First-principles data

r²SCAN run on NbCo4Zn4 (I4/mmm) finished: net spin moment = 0.00 μ_B/atom
HSE06 run on KLiO (C2/m, monoclinic) finished: net spin moment = 0.00 μ_B/atom
r²SCAN+U+rVV10 run on CdV2F12 (P21, monoclinic) finished: net spin moment = 0.00 μ_B/atom
r²SCAN run on YSc15SnSi15O56 (P1, triclinic) finished: net spin moment = 0.00 μ_B/atom